{"compound": "ordered Sn0.4Si0.2Ge0.4", "space_group": "#12", "method": "PET-OMAD-S (machine-learned potential)", "lowest zone-centre optic mode frequency (negative when imaginary) [cm^-1]": 69.49}
{"compound": "TiNbCo5Al", "space_group": "P4/mmm", "system": "neutral Al vacancy, 32-atom cell, from the pure elements", "method": "PET-OMat-S (machine-learned potential)", "E_f [eV]": 2.71}
{"compound": "Fe5Co4(100)", "space_group": "#139", "system": "film thickness 8.4 Å", "method": "PBEsol", "magnetic moment [Bohr magnetons per atom]": 2.25}
{"compound": "YB2C2", "space_group": "I4/mcm", "system": "(101) surface, 6.4 Å film", "experiment": "bulk YB2C2 (phase not stated): band gap = 0 eV (a metal, no gap)", "method": "r²SCAN+D3(BJ)", "calculated energy band gap [eV]": 0.00}
{"compound": "MoAl5", "space_group": "R-3c", "method": "MS-B86bl", "electronic density of states near the Fermi level (within about 0.4 eV) [states/eV per atom]": 0.254}
{"compound": "LiLuSTe(11-20)", "space_group": "#156", "system": "film thickness 12.2 Å", "method": "r²SCAN", "surface energy γ [J/m^2]": 0.60}
{"compound": "Cu5Ge", "space_group": "#12", "system": "neutral Ge antisite on the Cu site (Ge_Cu) (site 2 of 3), supercell of 36 atoms", "method": "PBEsol", "electronic density of states near the Fermi level (within about 0.4 eV) [states/eV per atom]": 0.295}
{"compound": "SiO2", "space_group": "#1", "system": "Be at the Si position (Be_Si) (site 2 of 4), 1 of 8 replaced", "method": "r²SCAN", "lattice parameter a [angstrom]": 4.766, "b [angstrom]": 7.041, "unit-cell edge length c [angstrom]": 7.231, "average bond length at the dopant site (4 nearest neighbors) [angstrom]": 1.606, "ΔV_atom/V_atom [%]": -1.858}